DFT results

crystal, space group, case, method, remark, result
HfRh4NiZn2, P4/mmm, -, r2SCAN, -, DOS near E_F (about ±0.4 eV) 0.435 states/eV per atom; spin polarization around the Fermi energy -29.78 %; max. atomic spin moment m_s 1.156 μB
In3N2P, P3m1, "Cd substituting for In (site 3 of 6), 1 in 18", PBEsol, -, DOS near E_F (about ±0.4 eV) 0.105 states/eV per atom
Sr4SiGe3, Pmm2, -, r2SCAN+SOC, -, DOS near E_F (about ±0.4 eV) 0.352 states/eV per atom
Sc₅Cu₂, C2/c, "neutral Sc vacancy defect (Vac_Sc) (next to 4 Cu and 8 Sc), supercell of 28 atoms", HSE06, -, DOS near E_F (about ±0.4 eV) 0.705 states/eV per atom
B1 cadmium(II) selenide, -, "Cd-site W (W_Cd), 1 of 16 replaced", PBEsol, -, DOS near E_F (about ±0.4 eV) 0.291 states/eV per atom
Sr4Ti4O11, Pmm2, "N substituting for O (site 1 of 5), 1 in 22", HSE06, -, DOS near E_F (about ±0.4 eV) 0.164 states/eV per atom; spin polarization around the Fermi energy 37.94 %; net spin magnetisation per cell 2.942 μB; max. atomic spin moment m_s 0.206 μB
Sr3Ru4Sn4, I-43m, -, MS-PBEl, -, DOS near E_F (about ±0.4 eV) 0.677 states/eV per atom
B2 TiRu, Pm3̄m, "Ti-site Rh (Rh_Ti), 1 of 16 replaced", HLE17, "doubtful: the average over energy may be far from the value at the Fermi level itself, and can even change the other way", DOS near E_F (about ±0.4 eV) 0.582 states/eV per atom
Mg₂Ga₅, I4/mmm, "neutral Mg on the Ga site (Mg_Ga) (9-fold site), supercell of 28 atoms", HISS, -, DOS near E_F (about ±0.4 eV) 0.209 states/eV per atom
Nb₃NiSe₆, P6₃22, "Ni-site Ga (Ga_Ni), 1 of 4 replaced", PBEsol, not the ground state, DOS near E_F (about ±0.4 eV) 0.585 states/eV per atom; spin polarization around the Fermi energy 0.95 %; net spin magnetisation per cell 3.327 μB; max. atomic spin moment m_s 0.538 μB
PtSeTe, C2/m, "neutral interstitial H atom (Hᵢ), supercell of 36 atoms", HSE06, -, DOS near E_F (about ±0.4 eV) 0.241 states/eV per atom
ScAuGa, P6̄2m, "Ga-site Zn (Zn_Ga), 11.1% Zn substitution", r2SCAN, -, DOS near E_F (about ±0.4 eV) 0.315 states/eV per atom
Ti₃Ni₄, R3̄, "Ni-site Na (Na_Ni) (14-fold site), 1 of 16 replaced", r2SCAN, -, DOS near E_F (about ±0.4 eV) 0.867 states/eV per atom
Ba₄LaO₅, I4, "O-site N (N_O) (next to 5 Ba and 1 La), 1 of 15 replaced", HSE06, -, DOS near E_F (about ±0.4 eV) 0.166 states/eV per atom
Sc14HfTi, Amm2, "neutral Ti interstitial, 32-atom cell", WC, -, DOS near E_F (about ±0.4 eV) 1.514 states/eV per atom
Sn₆Ge₅Si, P3m1, "neutral Sn vacancy defect (Vac_Sn) (site 6 of 6), supercell of 36 atoms", vdW-DF-C09, -, DOS near E_F (about ±0.4 eV) 0.210 states/eV per atom
ScNi4Au, F-43m, "neutral Au vacancy, 24-atom cell", r2SCAN, -, DOS near E_F (about ±0.4 eV) 0.978 states/eV per atom
Hf₄NbMoC₂N₄, P1, -, AM05, -, DOS near E_F (about ±0.4 eV) 0.361 states/eV per atom
Y3Zr2N4, P-3m1, "neutral Zr-on-Y antisite (6-fold site), 36-atom cell", PBEsol, -, DOS near E_F (about ±0.4 eV) 0.387 states/eV per atom
Ga5AlN5P, Cm, "neutral P-on-N antisite (site 5 of 5), 36-atom cell", PBEsol, -, DOS near E_F (about ±0.4 eV) 0.028 states/eV per atom
La2ZnN2, I4/mmm, "Ga substituting for Zn, 1 in 5", PBEsol, -, DOS near E_F (about ±0.4 eV) 0.276 states/eV per atom
Sr₂CaPt₄Ga₃, C222, "Pt-site Au (Au_Pt) (site 3 of 3), 1 of 12 replaced", PBEsol, -, DOS near E_F (about ±0.4 eV) 0.488 states/eV per atom
BaPtGa₃, C2/c, -, r2SCAN+SOC, -, DOS near E_F (about ±0.4 eV) 0.413 states/eV per atom
Co6AgCu7, Amm2, "Pt substituting for Co (site 3 of 6), 16.7% Pt", r2SCAN, -, DOS near E_F (about ±0.4 eV) 0.611 states/eV per atom; spin polarization around the Fermi energy -50.31 %; net spin magnetisation per cell 9.659 μB; max. atomic spin moment m_s 2.032 μB